At the RPBE level, W diffusion along the Σ19 (116)[1-10] symmetric tilt grain boundary in bcc Mo (remark: the same calculation in r2SCAN missed its lab check) shows a total activation energy for diffusion along [1-10] of 1.49 eV and a total activation energy for diffusion along [33-1] of 3.06 eV.

At the DFT (r2SCAN) level, Ta diffusion along the Σ7 (21-30)[0001] symmetric tilt grain boundary in hcp Ru (remark: this method missed its lab check; may depend on the cell's width) shows a total activation energy for diffusion along [0001] of 3.42 eV, an activation energy difference relative to bulk diffusion, along the easiest direction of -1.68 eV and an activation enthalpy of s·δ·Dgb relative to volume diffusion, lowest-energy direction of -2.70 eV.

According to RPBE, grain boundary diffusion of Ti along the Σ5 (310)[001] symmetric tilt grain boundary in fcc Ir (remark: the same calculation in r2SCAN missed its lab check) has a total activation energy for diffusion along [001] of 2.27 eV.

According to DFT (PBEsol), bulk diffusion of Al in fcc Rh (remark: the same calculation in r2SCAN missed its lab check) has an overall diffusion activation energy (migration plus any defect formation) of 3.81 eV.